When the reaction O-Hf(NEtMe)3* → O-Hf(NEtMe)(NMeCHMe)* + HNEtMe (hydrogen transfer between ligands; following O-H* + Hf(NEtMe)4 → O-Hf(NEtMe)3* + HNEtMe; the grafted Hf is bonded to one O and one OH of the surface) on α-cristobalite SiO2(101) with single silanols (one OH per surface Si) at 4.9 per nm² (1.63 nm² cell) is calculated with ωB97M-V//r2SCAN+rVV10 (remark: not checked against measurements), the activation barrier is 1.61 eV.
We ran rev-vdW-DF2//r2SCAN+rVV10 on the etch step (*Si)3SiF + H(g) → (*Si)2SiHF + *Si• (H• breaking the Si-Si back bond) on Si(111) with one F bonded to every outermost Si atom (1.15 nm² cell) (remark: r2SCAN+rVV10 missed its lab check on barriers; semilocal DFT tends to lower or remove radicals' barriers; the saddle may be that of another motion) and found that its activation barrier (from the adsorbed state) is 0.02 eV, its transition-state energy (relative to the separated reactants) is -0.03 eV and its overall barrier (largest rise from any state to a later one) is 0.02 eV.